Computed values

1. tetragonal RuLaCa(210) surface in P4/mmm, #123: r2SCAN meta-GGA (remark: perhaps lowered by a distortion) surface energy σ 0.50 J/m2
2. orthorhombic NbMgB4(012) surface in Pmma, #51: r2SCAN meta-GGA surface energy σ 2.60 J/m2
3. Sb4O4BrF3 in P21/m, (001) surface: r2SCAN+rVV10 surface energy σ 0.15 J/m2
4. tetragonal Cd3HgSe4(001) surface in P-4m2, #115: r2SCAN+rVV10 (remark: may be polar) surface energy σ 1.35 J/m2